With hybrid DFT (HSE06), we obtain for interstitial lithium diffusion in molybdenum disulphide (MoS2) (P6_3/mmc) (bulk 2H, +1 charge state) a migration barrier (within the (0 0 1) plane) of 0.46 eV.
Calculations on a random alloy of Ni0.75Pd0.25Si (Pnma) with DFT (r2SCAN) yield a mean nearest neighbour distances (Ni–Ni) of 2.72 Å, a mean nearest neighbour distances (Ni–Pd) of 2.74 Å, a mean nearest neighbour distances (Ni–Si) of 2.36 Å, a mean nearest neighbour distances (Pd–Pd) of 2.79 Å and a mean nearest neighbour distances (Pd–Si) of 2.46 Å.
With r2SCAN+rVV10, we obtain for Ac(NO3)(OH)2 (P2_1) a layer ionisation energy of 8.33 eV, a layer electron affinity of 4.00 eV, a layer thickness between outermost nuclei of 8.99 Å, a layer spacing in the crystal of 7.62 Å and a shortest contact between layers of 1.94 Å.
With hybrid DFT (HSE06), we obtain for silicon arsenide (SiAs) (Cmc2_1) a theoretical layer band gap of 2.40 eV.
Calculations on the fluorine–vacancy complex (F(i)–V(Ca)) in fluorite calcium fluoride with DFT (r2SCAN) (remark: the host may rearrange around v_Ca–F_i(+2); the host may rearrange around v_Ca–F_i(+1)) yield a transition level above valence band (+2/+1) of -0.41 eV.
Calculations on a substitutional bismuth impurity at the lead site in antiferroelectric PZO (4h position, fractional coordinates 0.19, 0.12, 0.5, optimal growth conditions for forming this defect) with r2SCAN with HSE06 band edges yield a formation energy with Fermi level at valence band top (charge +1) of -1.96 eV, a formation energy with Fermi level at valence band top (charge 0) of 1.29 eV, a formation energy with Fermi level at valence band top (charge -1) of 4.58 eV, a formation energy with Fermi level at valence band top (charge -2) of 8.04 eV and a formation energy with Fermi level at valence band top (charge -3) of 11.25 eV.
Calculations on the (10-14) facet of Li2Ta4O11 (R-3c) (terminated by O (out of TaO2) over Li, TaO (out of TaO2) and O) with DFT (r2SCAN) yield a filled surface states above valence top of 0.34 eV and a tensile surface stress averaged over directions of 0.0 N/m.
Calculations on the (012) surface of Ba14Cu2In4N7 (P2/m) (ending in Ba over Ba, Ba and BaN) with r2SCAN+rVV10 yield a work function of 2.4 eV.
With r2SCAN with HSE06 band edges, we obtain for a substitutional nitrogen impurity at the selenium site in Cu2Al2SeS3 (C2) (remark: further charges may be stable) an emission width at 300 K (electron capture at charge 0) of 0.26 eV.
Calculations on Ag migration by the interstitial mechanism in AlN (wurtzite, charge +1) with DFT (r2SCAN) (remark: this method missed its lab check) yield a migration barrier (within the (0 0 1) plane) of 0.91 eV.
Calculations on a substitutional carbon impurity at the oxygen site in silica (SiO2) (I-42d) with hybrid DFT (HSE06) yield a transition level above valence band (+2/+1) of 0.51 eV, a transition level below conduction band (+2/+1) of 7.20 eV, a transition level above valence band (+1/0) of 1.33 eV, a transition level below conduction band (+1/0) of 6.38 eV, a transition level above valence band (0/-1) of 5.43 eV and a transition level below conduction band (0/-1) of 2.28 eV.
Calculations on a randomly mixed alloy of Sc0.1In0.9TaO4 (P2/c) with DFT (r2SCAN) yield a mean nearest neighbour distances (In–O) of 2.17 Å and a mean nearest neighbour distances (Sc–O) of 2.13 Å.
Calculations on the (101) facet of CuBe2GaS4 (I-42m) (terminated by half a layer of Cu over S) with DFT (r2SCAN) yield a surface energy of 0.7 J/m².
With r2SCAN with HSE06 band edges, we obtain for Zn vacancy in Cu2ZnSiS4 (Pmn21) (remark: further charges may be stable) a transition level above valence band (-1/-2) of 0.44 eV and a transition level below conduction band (-1/-2) of 2.23 eV.
Calculations on the (100) facet of LuNi4Au (F-43m) (terminated by half a layer of Au over 2 Ni) with DFT (r2SCAN) yield an outer atoms move out from slab middle (Au) of -0.22 Å.
Calculations on the (100) facet of CaCu3O4 (Pm-3n) (terminated by half a layer of CaCu2 over CuO4) with DFT (r2SCAN) yield a moment within spheres of topmost atoms (Cu) of 0.41 μB.